First-principles data

| Compound | Symmetry | Method | Plasma energy [eV] | Fermi-surface rms average of vF [×10⁵ m/s] | ρ0 × λ [×10⁻¹⁶ Ω m²] | ħω_p,min [eV] | ωp,max [eV] | Resistivity × MFP along the best axis [×10⁻¹⁶ Ω m²] |
|---|---|---|---|---|---|---|---|---|
| Sc2CuAg | P4/mmm | r2SCAN | 4.92 | 5.12 | 10.8 | 4.86 | 5.03 | 10.7 |